DFT results

Within PBEsol, Ga3Bi3Al2O12 (space group R3) (remark: doubtful: the cell and its end members may not have kept one structure) is found to have a mixing enthalpy with respect to R3 Bi3AlO6 and R3 Ga3AlO6 of 45.05 meV/atom.
Within r2SCAN, GaBi2AlO6 (space group R3) (remark: doubtful: it includes the strain energy of another functional's geometry) is found to have a mixing enthalpy with respect to R3 Bi3AlO6 and R3 Ga3AlO6 of -74.24 meV/atom.